Task: estimate the r2SCAN+rVV10 result for a single Re adatom on clean GaN(10$\bar{1}$0) (remark: a lower site may have been missed).
Answer: adatom–N bond length (shortest) at the lowest-barrier diffusion transition state 1.83 Å, saddle-point height over the outermost atom of the clean surface, lowest-energy hopping path 1.72 Å, Bader charge at the saddle point of the lowest-barrier hop 0.34 e and absolute Hirshfeld spin moment of the adatom at the saddle point of the easiest hop 2.65 Bohr magnetons

Q: What does r2SCAN+rVV10 give for the etch step (*Si)2(*SiH)SnH + H(g) → (*Si)2SnH2 + *SiH• (H• breaking the Sn-Si dimer bond, from the Sn side; Sn in place of the reacting Si atom) on H-terminated Si(100)-(2×1) (one H per dimer atom) (periodic slab with a lateral area of 1.18 nm²)?
A: The ZPE correction to the reaction energy (separated reactants → product) is 0.14 eV.

Q: What does rev-vdW-DF2 give for adsorbed Al(CH$_{3}$)I on the Al-terminated ZrAl$_{3}$(110) slab in the D0₂₃ structure (remark: some starts fell apart, so it may be short-lived)?
A: The net charge of the adsorbed species by Bader analysis is -0.50 e, the adsorption-induced work function change at a coverage of one adsorbate per 1.47 nm² is 0.16 eV and the ω$_{max}$ of the adsorbate (harmonic) is 3007 cm-1.

Task: estimate the HISS result for oxygen vacancy near the a-HfO$_{2}$/a-In$_{2}$O$_{3}$ interface (5.4 Å from interface 1 in a-HfO$_{2}$, coordinated by 2 Hf) (remark: one site in one model; a nearby site is lower; a lower state of another sort isn't counted; not converged with the cell's size; a lower structure may be missing; the same calculation in HSE06 missed its lab check).
Answer: spacing of the (q/q−1) and (q+1/q) charge transition levels, U_eff = ε(q/q−1) − ε(q+1/q), at q = +1 -0.61 eV

Task: estimate the HSE06 on r2SCAN geometries result for an In atom (neighbours O at 2.11, 2.11, 2.12, 2.24 and 2.39 Å; nearest metal Ga at 2.87 Å; 4.89 Å from the defect) at an O vacancy holding one H (charge 0; as H on metal; the missing O was bonded to 1 In, 1 Ga and 1 Zn; nearest metals In at 1.5 Å, Ga at 1.8 Å, Zn at 2.2 Å, Zn at 3.4 Å and Zn at 3.5 Å) in InGaZnO$_{4}$ (amorphous, low density, 5.24 g/cm³) (remark: not checked against measurements; a learned potential made the glass; this method's Ga and In couplings were 30 to 70% too small in two measured radicals; the isotropic part lacks core polarization; this form is never the stable one in HSE06).
Answer: ¹¹⁵In isotropic hyperfine coupling constant 183 MHz, ¹¹⁵In A-tensor principal value (smallest by absolute value) 179 MHz, intermediate-magnitude principal value of the ¹¹⁵In hyperfine tensor 180 MHz and A$_{max}$(¹¹⁵In) (hyperfine principal value of largest magnitude) 190 MHz

Task: estimate the HSE06 result for Hf on Al's site next to Li on Al's site in wurtzite AlN in P63mc (charge +1, spin 1, about Cs symmetry).
Answer: total net spin on aluminum atoms 0.01 electrons, total net spin on hafnium atoms 0.00 electrons, total net spin on lithium atoms 0.09 electrons and total net spin on nitrogen atoms 1.91 electrons

Task: estimate the r²SCAN result for an O atom (bonded to 4 Zn; to 1 In and 4 Zn without the defect; 3.51 Å from the defect) at interstitial H (charge -1; as a hydroxyl; nearest metals Zn at 2.3 Å, Zn at 2.4 Å, Ga at 2.6 Å, Zn at 2.6 Å and In at 3.0 Å) in amorphous mixed oxide of indium, gallium and zinc in the atomic proportions 1:3:6 (remark: such values missed their lab check; a learned potential made the glass; metals trap two of the electrons, and in HSE06 such forms are almost never as stable as charge +1; includes a lasting rearrangement of the glass; the sign means little, as η is near 1).
Answer: ¹⁷O quadrupolar coupling constant C_Q -1.20 MHz and quadrupolar asymmetry 0.93

Q: What does RPBE//rev-vdW-DF2 give for SiH$_{2}$CH$_{3}$* on Co/Si-terminated CoSi(100) precovered with 3.4 CH$_{2}$CHCH$_{2}$/nm² (simulation cell of 1.17 nm² in the surface plane) (remark: the same calculation in rev-vdW-DF2 missed its lab check on clean surfaces; the layer rearranges into a higher form than its reference, and a lower one may exist)?
A: The energy of formation from CH$_{4}$(g), SiH$_{4}$(g) and H$_{2}$(g) is 0.96 eV and the coverage-induced change in adsorption energy from the clean surface (positive if weaker) is 1.20 eV.

Task: estimate the ωB97M-V//ωB97X-D3(BJ) result for the pre-reactive complex for gas-phase ligand exchange between HfF$_{4}$ and SiH(CH$_{3}$)$_{3}$ to form HfHF$_{3}$ and SiF(CH$_{3}$)$_{3}$ (multiplicity: singlet) (remark: not checked against measurements).
Answer: enthalpy relative to the separated reactants at 298 K -33.0 kJ/mol

Q: What does r2SCAN+rVV10 give for Mg/Mo-codoped ZrO$_{2}$ in the antipolar Pbca phase, 3.12 cation% Mg and 3.12 cation% Mo (zero pressure, one Zr$_{30}$MgMoO$_{64}$ SQS) (remark: not checked against measurements)?
A: The energy referenced to the polar Pca21 structure is -13.2 meV per formula unit.

Q: What does r²SCAN give for Al on Si's site next to interstitial Li in α-quartz SiO2 in P3221 (charge 0)?
A: The average Bader charge of 2 O atoms 1.3 Å from the defect center is -1.62 e, the Bader effective charge of an individual O atom at a distance of 2.6 Å from the defect center is -1.61 e, the Bader effective charge of an individual O atom at a distance of 2.7 Å from the defect center is -1.61 e, the average Bader charge of 2 Si atoms 2.7 Å from the defect center is 3.22 e, the average Bader charge of 2 O atoms 3.1 Å from the defect center is -1.63 e and the average Bader charge of 2 O atoms 3.5 Å from the defect center is -1.62 e.

Q: What does r²SCAN give for O trapped at a vacancy of Ta in TaB2 in P6/mmm (O next to 2 B) (remark: the real crystal is probably full of vacancies, unlike this ideal one)?
A: The O Bader charge is -1.65 e and the volume of the O atom's Bader basin is 9.7 Å³.